First-principles data

compound  system  theory  remark  C_Q(⁶⁷Zn) [MHz]  ηQ
amorphous InGaZnO4  Zn atom (bonded to 4 O; 2.52 Å from the defect) at an O vacancy (charge +2; the missing O was bonded to 2 In, 1 Ga and 1 Zn; nearest metals In at 2.3 Å, In at 2.3 Å, Zn at 2.5 Å, Ga at 2.9 Å and Ga at 3.2 Å)  DFT-r2SCAN  such values missed their lab check; a learned potential made the glass  -35.8  0.68